Simulation summary

monoclinic ordered Rb0.5Na0.5HO in Pm (uniaxial [001] strain of -2%) was studied in HSE06@PBE, where its calculated smallest direct gap equals 4.360 eV.
Within B3LYP, indium nitride is found to have a calculated smallest direct gap of 1.001 eV. Experimentally, it has a band gap of 0.67 eV (direct).